Task: estimate the r²SCAN-L result for VO2 (P63/mmc).
Answer: mean density of states in a window of roughly ±0.2 eV centred on EF 0.470 states/eV per atom, electron spin polarization in an energy window around EF -73.30 % and maximum site-projected spin moment 0.665 μ_B

Task: estimate the BEEF-vdW result for tetragonal Pt4Pd3Si (I4/mmm, #139).
Answer: mean density of states in a window of roughly ±0.2 eV centred on EF 1.072 states/eV per atom

Task: estimate the PBEsol result for rhombohedral FeNi2Ag (R-3m, #166).
Answer: mean density of states in a window of roughly ±0.2 eV centred on EF 0.844 states/eV per atom, Fermi-surface average of vF 3.825 10⁵ m/s, electron spin polarization in an energy window around EF -59.55 %, Hill-averaged shear modulus GH 64.77 GPa, E_VRH 173.2 GPa and single-crystal elastic constant C11 291.8 GPa

Task: estimate the MS-PBEl result for tetragonal Zr5RuAl4 (P4/mmm, #123).
Answer: mean density of states in a window of roughly ±0.2 eV centred on EF 0.697 states/eV per atom

Q: What does rSCAN give for cubic NbC (+3.6% shear, axes [110] and [001])?
A: The mean density of states in a window of roughly ±0.2 eV centred on EF is 0.352 states/eV per atom, the Fermi-surface average of vF is 8.323 10⁵ m/s, the strain energy is 8.128 meV/atom and the σ_shear is 6.514 GPa.

Q: What does MS1 give for rhombohedral CuPtF6 (R-3, #148) (-1% strain applied along the [0001] axis)?
A: The mean density of states in a window of roughly ±0.2 eV centred on EF is 0.616 states/eV per atom, the electron spin polarization in an energy window around EF is -100 % and the maximum site-projected spin moment is 0.810 μ_B.

Q: What does LDA give for tetragonal PdGeSi (I4mm, #107)?
A: The mean density of states in a window of roughly ±0.2 eV centred on EF is 0.477 states/eV per atom and the Fermi-surface average of vF is 7.993 10⁵ m/s.

Q: What does revTPSS give for orthorhombic Nb5Mn (Cmmm, #65)?
A: The mean density of states in a window of roughly ±0.2 eV centred on EF is 0.971 states/eV per atom.

Q: What does r²SCAN give for tetragonal BaScZn (P4/mmm, #123)?
A: The mean density of states in a window of roughly ±0.2 eV centred on EF is 1.343 states/eV per atom, the direction-averaged Drude plasma frequency is 3.654 eV, the ab-plane unscreened plasma frequency is 3.796 eV, the Drude ħω_p (c-axis component) is 3.350 eV, the ρ × λ (directional average) is 12.78 10⁻¹⁶ Ω m² and the product of resistivity and electron mean free path in the ab plane is 11.58 10⁻¹⁶ Ω m².

Q: What does TASK give for tetragonal LaCuTe (P4/nmm, #129)?
A: The mean density of states in a window of roughly ±0.2 eV centred on EF is 0.096 states/eV per atom.

Q: What does PBEsol give for tetragonal Mn2CuSi (P4/mmm, #123)?
A: The mean density of states in a window of roughly ±0.2 eV centred on EF is 0.546 states/eV per atom, the Fermi-surface average of vF is 2.917 10⁵ m/s, the electron spin polarization in an energy window around EF is -5.46 %, the Hill-averaged shear modulus GH is 96.25 GPa, the E_VRH is 246.3 GPa and the maximum site-projected spin moment is 2.392 μ_B.

Task: estimate the PBEsol result for TiGeSi (F222).
Answer: mean density of states in a window of roughly ±0.2 eV centred on EF 0.368 states/eV per atom, direction-averaged Drude plasma frequency 4.986 eV and ρ × λ (directional average) 13.08 10⁻¹⁶ Ω m²